At the DFT-r2SCAN level, BeP2N4 in R-3 shows a mean electron effective mass of 0.95 m_e.

At the r2SCAN+rVV10 level, monoclinic Rb₂Pm₂NpS₆ (rubidium promethium neptunium sulfide) in No. 12 shows a mean electron effective mass of 5.40 m_e.

According to DFT-r2SCAN, monoclinic KAlWO₅ (potassium aluminum tungsten oxide) in No. 15 has a mean electron effective mass of 1.90 m_e.

According to r2SCAN+rVV10, rhombohedral Tl₂ZrBr₆ (thallium zirconium bromide) in No. 148 has a mean electron effective mass of 1.90 m_e.

At the r2SCAN+U level, Mn2ScO5 in Pbam shows a mean electron effective mass of 3.00 m_e.

At the r2SCAN+rVV10 level, rhombohedral Pb₂ScPaS₆ (lead scandium protactinium sulfide) in No. 146 shows a mean electron effective mass of 18.00 m_e.

At the DFT-r2SCAN level, orthorhombic K₄BaSi₃O₉ in No. 40 shows a mean electron effective mass of 0.49 m_e.

At the DFT-r2SCAN level, Cs3NaIrO4 in C2/c shows a mean electron effective mass of 15.00 m_e.

According to DFT-r2SCAN, rhombohedral Sr₂Pd₃O₈ (strontium palladium oxide) in No. 166 has a mean electron effective mass of 2.20 m_e.

At the r2SCAN+U level, monoclinic Mg₅VO₆ (magnesium vanadium oxide) in No. 12 shows a mean electron effective mass of 0.38 m_e.

According to DFT-r2SCAN, tetragonal RbAuH₂ (rubidium gold hydride) in No. 140 has a mean electron effective mass of 0.34 m_e.

At the r2SCAN+rVV10 level, monoclinic C₅H₄ClNO₃S in No. 14 shows a mean electron effective mass of 2.60 m_e.

According to DFT-r2SCAN, orthorhombic CsMoO₂F₃ in No. 74 has a mean electron effective mass of 4.10 m_e.

According to r2SCAN+rVV10, monoclinic Rb₂OsBr₄Cl₂ in No. 12 has a mean electron effective mass of 13.00 m_e.

At the DFT-r2SCAN level, rhombohedral Lu₃ScO₆ (lutetium scandium oxide) in No. 148 shows a mean electron effective mass of 0.50 m_e.

At the r2SCAN+rVV10 level, rhombohedral KLi₂SbI₆ in No. 148 shows a mean electron effective mass of 4.10 m_e.